Computed values

compound  case  method  remark  binding energy Eb of the aluminum 2p3/2 level with respect to the vacuum level of the surface without adsorbates (calibrated to one measured line) [eV]
amorphous Al2O3 with a surface fluorine density of 7.2 nm⁻²  surface Al atom (bonded to 2 F and O, and to F of the adsorbate; level with the adsorbate-free surface's top heavy atom) beside reacted CF2 (split into CF (on Al and O) and F (on Al)), at a coverage of 0.90/nm²  PBEsol ΔSCF on r2SCAN+rVV10 geometries  its lab check passed, but had no case like this; one small patch, and a learned potential made the glass; the surface is metastable, as it has a lower form; its calibration, in a metal, may not carry over; other products may be lower  81.06